bare ZrN(100) surface, surface N atom (bonded to 5 Zr; level with the surface's top heavy atom; one of 13 alike) by r2SCAN+rVV10 → shortest N-Zr bond distance 2.29 Å, longest N–Zr bond 2.34 Å